First-principles data

Crystal & Space group & Case & Theory & Remark & Result & experimental value \\
\hline
Mg2FeTaO6 & R3 & - & HISS & not the ground state & computed widest band gap in the vicinity of the Fermi level 4.756 eV; computed HOMO-LUMO energy gap ΔEHL 4.756 eV; highest spin moment of any atom 4.189 μB & - \\
SiC (silicon carbide) & - & two-dimensional (2D) nanosheet & HSE06 & - & computed widest band gap in the vicinity of the Fermi level 3.390 eV; computed HOMO-LUMO energy gap ΔEHL 3.390 eV & - \\
orthorhombic CdMg2S2Se & Cmc21 & Be substitutional on Mg, 1 out of 12 & r²SCANh & - & computed widest band gap in the vicinity of the Fermi level 3.502 eV; computed HOMO-LUMO energy gap ΔEHL 3.502 eV & - \\
trigonal ordered In0.875Ga0.125Se0.625S0.375 & P3m1 & Al substitutional on In (site 1 of 7), dopant: Al, 4.76% & LDA & - & computed widest band gap in the vicinity of the Fermi level 0.350 eV; computed HOMO-LUMO energy gap ΔEHL 0.350 eV & - \\
chalcopyrite ZnGeP2 & I-42d & Ru substituting for Zn, 1 in 8 & HSE06 & - & computed widest band gap in the vicinity of the Fermi level 0.613 eV; computed HOMO-LUMO energy gap ΔEHL 0.000 eV & undoped ZnGeP2 (I-42d): band gap 2.2 eV \\
triclinic F3In2 & P-1 & Br substitutional on F (site 3 of 3), 1 out of 18 & PBEsol0 & doubtful: it relaxed to a cell whose proportions differ from the given one's by over 8% & computed widest band gap in the vicinity of the Fermi level 2.410 eV; computed HOMO-LUMO energy gap ΔEHL 2.410 eV & - \\
cubic AlVO4 (aluminum vanadate) & F-43m & Pb substitutional on Al, 1 out of 8 & HSEsol & - & computed widest band gap in the vicinity of the Fermi level 2.443 eV; computed HOMO-LUMO energy gap ΔEHL 1.266 eV; net spin magnetic moment per cell 1 μB; highest spin moment of any atom 0.166 μB & - \\
monoclinic Ca3TeO6 (calcium orthotellurate) & P21/c & - & HSE06 & - & computed widest band gap in the vicinity of the Fermi level 5.536 eV; computed HOMO-LUMO energy gap ΔEHL 5.536 eV & - \\
monoclinic ordered CdS0.75Se0.25 & C2/m & - & r²SCAN & - & computed widest band gap in the vicinity of the Fermi level 0.373 eV; computed HOMO-LUMO energy gap ΔEHL 0.373 eV & - \\
monoclinic ordered Mg0.5Cd0.25Zn0.25Se & Cm & neutral vacancy on the Se sublattice (next to 1 Cd, 2 Mg and 1 Zn), calculated in a cell of 32 atoms & HISS & - & computed widest band gap in the vicinity of the Fermi level 2.128 eV; computed HOMO-LUMO energy gap ΔEHL 2.128 eV & - \\
lacroixite (AlFNaO4P) & - & - & r²SCAN & - & computed widest band gap in the vicinity of the Fermi level 6.600 eV; computed HOMO-LUMO energy gap ΔEHL 6.600 eV & - \\
tetragonal ordered Mg0.4Hg0.2Zn0.4Se & I-4m2 & - & PBE0 & - & computed widest band gap in the vicinity of the Fermi level 2.604 eV; computed HOMO-LUMO energy gap ΔEHL 2.604 eV & - \\